[r2SCAN+rVV10] monoclinic C9H14N4O4 (space group #4): b-axis electron effective mass = 4.9 m₀, electron m* at 4° relative to [101] = 30 m₀
[r²SCAN] tetragonal SrCaMg (space group #129): width of the hyperbolic frequency range = 0.00 eV, average interband dielectric loss factor ε″ over the 800–2500 nm band = 27
[r2SCAN+rVV10 shifted to the HSE06 gap] monoclinic Cs2SnTeS2 (space group #12): calculated excess of the optical onset over the energy gap = 0.33 eV, photon energy at which the direct absorption coefficient reaches 10 μm⁻¹ = 3.12 eV, α_direct at λ = 589 nm = 0.00 per μm, ideal solar cell efficiency for a 0.5 μm thick absorber with direct absorption only = 5.8 %
[r2SCAN+rVV10] orthorhombic GeAsS (space group #52): 4s-projected electron count per Ge site in the occupied bands = 1.3, occupied Ge 4s band center relative to the valence band maximum = -9.03 eV, 4p-projected electron count per Ge site in the occupied bands = 2.3, 4s-projected electron count per As site in the occupied bands = 1.7, occupied As 4s band center relative to the valence band maximum = -9.75 eV, 4p-projected electron count per As site in the occupied bands = 3.3
[r2SCAN+rVV10 shifted to the HSE06 gap] monoclinic K2AgPu2S6 (space group #12): index of refraction at 8° to the a-axis for a wavelength of 589 nm = 2.31, index of refraction for b-polarized light (589 nm) = 1.91, principal refractive index at 589 nm (axis nearly normal to the ab plane) = 2.33
[r²SCAN] orthorhombic NiAl2Si2 (space group #71): magnitude of e²qQ/h at the Al site = 7.79 MHz, highest zero-field quadrupole resonance frequency of the Al nuclei = 2.31 MHz, electric field gradient V_zz at Si = 3.03 ×10²¹ V/m², η_Q(Si) = 0.36
[r²SCAN] monoclinic V2WMo2 (space group #12): mean net atomic charge of V from Bader analysis = 0.67 e, mean net atomic charge of W from Bader analysis = -0.54 e, mean net atomic charge of Mo from Bader analysis = -0.40 e
[r²SCAN] Lu2MnS4 thiospinel: largest magnetic moment from the spin density integrated over an atomic sphere = 4.28 μ_B
[r²SCAN] CrRu5Ir6 (space group Cmmm): ρλ product along the least favorable axis = 9.92 ×10⁻¹⁶ Ω m²
[r²SCAN] chalcopyrite ZnSiP2: Bader volume averaged over Zn sites = 14.2 Å3, Bader volume averaged over Si sites = 8.7 Å3, Bader volume averaged over P sites = 26.4 Å3
[r²SCAN] Nb3PtN (space group Cmcm): intensity reflection coefficient at 450 nm = 55 %, intensity reflection coefficient at 550 nm = 60 %, intensity reflection coefficient at 633 nm = 60 %, intensity reflection coefficient at 650 nm = 60 %
[r²SCAN] MgZr2Pd2Zn2 (space group C2/m) (remark: metallic, and in good metals electrons carry most of the heat): Pugh ratio (K/G) = 2.58, longitudinal acoustic velocity = 4.97 km/s, S-wave velocity V_S = 2.51 km/s, average acoustic velocity = 2.82 km/s, Debye temperature = 324 K, lower limit of lattice thermal conductivity = 0.83 W m⁻¹ K⁻¹
[r2SCAN+rVV10] orthorhombic Sr4P2O (space group #64): shortest Sr–O bond length = 2.41 Å, shortest Sr–P bond length = 3.03 Å
[r2SCAN+U] orthorhombic MnMoO4 (space group #63): effective hole mass parallel to b = 2.7 m₀, hole effective mass along [100] = 3.1 m₀, m*_h,∥c = 3.4 m₀
[r²SCAN] tetragonal Ba2SrAg (space group #99): mean net atomic charge of Ba from Bader analysis = 0.44 e, mean net atomic charge of Sr from Bader analysis = 0.72 e, mean net atomic charge of Ag from Bader analysis = -1.60 e
[r²SCAN] orthorhombic Hf2Co2Zn (space group #71): elastic constant C11 = 218 GPa, elastic constant C12 = 114 GPa, elastic constant C13 = 126 GPa, elastic constant C22 = 271 GPa, elastic constant C23 = 85.7 GPa, elastic constant C33 = 251 GPa
[r²SCAN] Sc4GeAs3 (space group Pm-3m): Sc 3d projected DOS at the Fermi level (states/eV per Sc atom) = 0.22, Ge 4s projected DOS at the Fermi level (states/eV per Ge atom) = 0.005, Ge 4p projected DOS at the Fermi level (states/eV per Ge atom) = 0.71, As 4s projected DOS at the Fermi level (states/eV per As atom) = 0.002, As 4p projected DOS at the Fermi level (states/eV per As atom) = 0.14
[r²SCAN] Y3Mg3Cu2Au (space group P-62m): density of states at the Fermi level with spin-orbit coupling = 0.81 per eV per atom
[r²SCAN] Sr5Ti2N6 (space group P-1): elastic constant C44 = 39.6 GPa, elastic constant C55 = 41.4 GPa, elastic constant C66 = 38.8 GPa, elastic constant C14 = -1.8 GPa, elastic constant C15 = 7.3 GPa, elastic constant C16 = -2.3 GPa
[r²SCAN] monoclinic Eu2LuNbO6 (space group #14): shortest Nb–O bond length = 2.01 Å, shortest Lu–O bond length = 2.20 Å, shortest Eu–O bond length = 2.45 Å
[r2SCAN+rVV10] monoclinic Y4BiPTe2 (space group #10): Y 4d projected DOS at the Fermi level (states/eV per Y atom) = 0.69, Bi 6s projected DOS at the Fermi level (states/eV per Bi atom) = 0.005, Bi 6p projected DOS at the Fermi level (states/eV per Bi atom) = 0.098, P 3p projected DOS at the Fermi level (states/eV per P atom) = 0.057, Te 5s projected DOS at the Fermi level (states/eV per Te atom) = 0.004, Te 5p projected DOS at the Fermi level (states/eV per Te atom) = 0.088
[r²SCAN] tetragonal Ti10AuSb5 (space group #97): perceptual lightness L* = 71, redness (a*) = 5, CIELAB yellow-blue coordinate b* = 2, C*_ab = 6
[r²SCAN] BaZr(BO3)2 (space group R-3): magnitude of e²qQ/h at the Zr site = 2.48 MHz, highest zero-field quadrupole resonance frequency of the Zr nuclei = 0.744 MHz, electric field gradient V_zz at B = 2.71 ×10²¹ V/m², η_Q(B) = 0.00, magnitude of e²qQ/h at the B site = 2.66 MHz, highest zero-field quadrupole resonance frequency of the B nuclei = 1.33 MHz
[r2SCAN+SOC] cubic Fr2LiTlBr6 (space group #225): valence-band spin splitting = 0.00 meV, k-linear spin-splitting coefficient of the valence band = 0.00 eV Å, conduction-electron spin splitting = 0.00 meV, conduction-band spin-splitting constant α = 0.00 eV Å
[r2SCAN shifted to the HSE06 gap] orthorhombic CuF2 (space group #65): refractive index at 589 nm for light polarized along a = 1.78, index of refraction for b-polarized light (589 nm) = 1.49, refractive index at 589 nm for light polarized along c = 1.80
[r²SCAN] monoclinic Cs3ZrF7 (space group #8): electron effective mass = 0.56 m₀
[r2SCAN+rVV10] monoclinic Rb3Tl2Br5 (space group #12): DOS effective mass m_d* of the conduction band = 2.2 m₀, effective density of states in the conduction band at 300 K = 8.2e+19 cm^-3, gap to the next-higher conduction band = 0.53 eV, hole eff. mass = 4.1 m₀, density of states effective mass of holes = 5.8 m₀, effective density of states at the valence band edge at 300 K = 3.5e+20 cm^-3
[r²SCAN] tetragonal FrAm2Ta3O10 (space group #123): N(E_F) = 0.23 per eV per atom
[r²SCAN] tetragonal ordered CaPd2Sn0.5Si1.5 (space group #115): 4d-projected electron count per Pd site in the occupied bands = 9.3, centroid of the occupied Pd 4d PDOS (E_F = 0) = -3.89 eV, 5s-projected electron count per Sn site in the occupied bands = 1.4, centroid of the occupied Sn 5s PDOS (E_F = 0) = -7.88 eV, 5p-projected electron count per Sn site in the occupied bands = 2.9, centroid of the occupied Sn 5p PDOS (E_F = 0) = -3.52 eV
[r²SCAN] monoclinic Ca5Cu (space group #12): Bader volume averaged over Ca sites = 28.4 Å3, Bader volume averaged over Cu sites = 59.8 Å3
[r²SCAN] PtZn2Al6 (space group Immm): density of states at the Fermi level with spin-orbit coupling = 0.25 per eV per atom, cohesive energy with SOC = 3.64 eV/atom
[r2SCAN+U] orthorhombic Sr3LaV2O8 (space group #38): energy above hull (E_hull) = 0.0 meV/atom, crystal density = 5.61 g/cm³